First-principles data

With PBEsol ΔSCF on r2SCAN geometries, we obtain for a F dopant on an O site adjacent to a missing Mg atom in magnesium oxide (space group Fm-3m, cubic) (charge -1, atom: Mg with 5 O at 2.02 to 2.14 Å and 1 F at 2.18 Å, 2.2 Å from the defect) (remark: such values missed their lab check, which had only other elements; the frozen core may make Mg's shifts 10 to 20% too large) a ΔE_B(Mg 2p) relative to the perfect crystal of 0.00 eV.
With HSE06 ΔSCF on r2SCAN geometries, we obtain for C on Si's site next to Mg on Si's site in beta-Si3N4 (space group P63/m) (charge 0, atom: Mg with 4 N at 1.93 to 2.07 Å, part of the defect) (remark: such values missed their lab check, which had only other elements; the frozen core may make Mg's shifts 10 to 20% too large) a Mg 2p XPS chemical shift vs. Mg on the Si site (q = -2) of 1.97 eV.
Calculations on a Mg dopant on a Zn site adjacent to F at an interstitial site in IGZO (space group P2/m, monoclinic) (Ga and Zn ordered in rows, charge -1, atom: Mg with 1 F at 1.91 Å and 5 O at 2.01 to 2.21 Å, part of the defect) with r2SCAN ΔSCF (remark: such values missed their lab check, which had only other elements; the frozen core may make Mg's shifts 10 to 20% too large) yield a Mg 2p XPS chemical shift vs. Mg on the Zn site (q = 0) of -0.39 eV, an initial-state contribution to the Mg 2p core-level shift relative to substitutional Mg on the Zn site in charge state 0 of -0.44 eV and a core-hole screening contribution to the Mg 2p binding-energy shift with respect to substitutional Mg_Zn with charge 0 of 0.05 eV.
Calculations on a C dopant on an Al site adjacent to a Mg dopant on an Al site in sapphire (alumina) (charge 0, atom: Mg with 6 O at 1.93 to 2.09 Å, part of the defect) with HSE06 ΔSCF on r2SCAN geometries (remark: such values missed their lab check, which had only other elements; the frozen core may make Mg's shifts 10 to 20% too large) yield a Mg 2p XPS chemical shift vs. Mg on the Al site (q = -1) of 0.85 eV.
With r2SCAN ΔSCF, we obtain for Li on Zn's site next to Mg on Zn's site in wurtzite ZnO (space group P63mc) (charge -1, atom: Mg with 4 O at 1.92 to 1.98 Å, part of the defect) (remark: such values missed their lab check, which had only other elements; the frozen core may make Mg's shifts 10 to 20% too large) a Mg 2p XPS chemical shift vs. Mg on the Zn site (q = 0) of -0.52 eV, an initial-state contribution to the Mg 2p core-level shift relative to substitutional Mg on the Zn site in charge state 0 of -0.53 eV and a core-hole screening contribution to the Mg 2p binding-energy shift with respect to substitutional Mg_Zn with charge 0 of 0.01 eV.